DFT results

- baddeleyite-type TiO2 (P21/c), Lu_Ti defect, 1 of 8 replaced: DFT-PBEsol substitution energy 1.5 eV
- monoclinic ordered Mg2Sn0.5Si0.5O4 (C2/m), neutral O_i defect, supercell size: 28 atoms, reference: pure elements: DFT-HSE06 formation energy 1.7 eV
- SiP, 2D form: DFT-PBEsol ionization potential 6.0 eV
- Cu5Ge (Cmmm), (100) surface, 7.3 Å film: DFT-r2SCAN mean distance to the nearest neighbour 2.480 Å, distance between the film's outermost nuclei 5.646 Å, shortest distance between two atoms 2.438 Å
- double perovskite InOsCa2O6, neutral F_i defect, 40 atoms/cell: DFT-r2SCAN (remark: not the ground state) largest shift of a host atom 0.653 Å
- cubic Rh4MgSe8 (F-43m), (001)-oriented surface, film thickness 10.4 Å: DFT-PBEsol surface energy 0.4 J/m2
- Al3B2P4As (Cm): DFT-PBEsol lowest optical phonon at the zone centre (negative if imaginary) 82.27 cm⁻¹
- ilmenite TiMgO3, (10-11)-oriented surface, film thickness 8.3 Å: DFT-HSE06 theoretical band gap 5.1 eV [experimental value: bulk TiMgO3 (R-3): band gap = 3.7 eV (298 K)]